Computed values

r²SCAN run on O12RhSc6 in R-3 finished: minimum Rh–O interatomic distance = 1.93 Å, minimum Sc–O interatomic distance = 2.03 Å
r²SCAN run on Ti6MnTe2 in P-62m finished: minimum Ti–Mn interatomic distance = 2.46 Å, minimum Ti–Te interatomic distance = 2.81 Å
r²SCAN run on VRhIr2 in Ama2 finished: minimum V–Ir interatomic distance = 2.65 Å, Rh–Rh nearest-neighbor distance = 2.66 Å
r²SCAN run on MnO6Pd2 in Pnnm finished: minimum Mn–O interatomic distance = 1.89 Å, minimum Pd–O interatomic distance = 1.98 Å